Computed values

Y₅HfZn₆ (Immm, #71) was studied in r2SCAN, where its net magnetic moment μ equals 0.1 μB/atom.
Ag₂Au₅Zn₃ (C2/c, #15) was studied in r2SCAN, where its E_form equals -0.1 eV/atom.